DFT results

Ga5 Ir1 Rh4 (P4/mmm) was studied in DFT (r2SCAN), where its position of the reflectivity dip equals 660 nm and its reflectance R(λ<sub>dip</sub>) equals 44 %.
Na3TlPa2Te6 (C2/m) was studied in r²SCAN+rVV10, where its magnitude of the spin contribution to the protactinium magnetic moment in the presence of SOC equals 0.94 Bohr magnetons.